Calculations on interstitial Zn near the interface of amorphous SiO₂ on amorphous InGaZnO₄ (model 2) (3.9 Å into the amorphous SiO2 from interface 2, bonded to 3 O at charge +2, unbonded at charge 0) with r²SCAN (remark: one site in one model; shallow levels aren't counted; its depth differs with its charge) yield a stable charge across the gap of amorphous InGaZnO4 of 2 e.
With HSE, we obtain for La_Al with added H near the a-Al₂O₃/a-InGaZnO₄ interface (at a depth of 1.1 Å in amorphous Al₂O₃ from interface 1) (remark: one site in one model; shallow levels aren't counted; includes a wider rearrangement of the stack) a stable charge across the gap of amorphous InGaZnO4 of 1 e.